Calculated properties

With r2SCAN molecular dynamics, we obtain for the recoil ejection of Pt from the surface of bare (111) face of Pt (primary knock-on atom: outermost Pt with 9 Pt–Pt bonds to the surface, 7.781 eV along the outward normal, 0.80 nm² simulation cell, 0 K, one trajectory) a restoring force F acting on the recoiling Pt atom at 21.26 fs of 1.65 eV/Å, a restoring force F acting on the recoiling Pt atom at 38.55 fs of 2.30 eV/Å, a restoring force F acting on the recoiling Pt atom at 61.22 fs of 2.80 eV/Å, a restoring force F acting on the recoiling Pt atom at 82.81 fs of 2.85 eV/Å, a restoring force F acting on the recoiling Pt atom at 114.23 fs of 2.28 eV/Å and a restoring force F acting on the recoiling Pt atom at 150.23 fs of 1.56 eV/Å.